Compound; Symmetry; Case; Theory; Remark; Energy relative to the C2/c ordering [meV per atom]
monoclinic Hf₂CrN₃; #12; ordered, space group Immm; LDA; doubtful: it includes the strain energy of another functional's geometry; -16.61
triclinic Ta₃WC₄; #2; ordered C2/m structure with 42% unlike-atom pairs; PBE; doubtful: it includes the strain energy of another functional's geometry; 0.404
monoclinic Pb₃Se₂Te; #12; ordered, space group C2/m; PBEsol; -; -3.945